DFT results

## Co solute at the Σ3 (112)[1-10] STGB in fcc Cu, substituting for Cu 2.5 Å from the boundary plane, one solute atom per 0.63 nm²
r2SCAN meta-GGA results
remark: this method missed its lab check
E_seg relative to a substitutional site in bulk Cu (negative if bound): 0.04 eV